Calculated properties

With rev-vdW-DF2, we obtain for one Cl-for-Si substitution 0.5 Å deep in tetragonal MoSi2(112) with Si termination (Cl does not stay on-site when relaxed) a height of Cl above the clean surface's top atoms of 0.94 Å, a displacement of Cl from the lattice site of 1.84 Å, a distance from Cl to the nearest Si of 2.22 Å, a distance from Cl to the nearest Mo of 2.60 Å, a Bader charge of Cl of -0.68 e and a largest displacement of a host atom of 0.28 Å.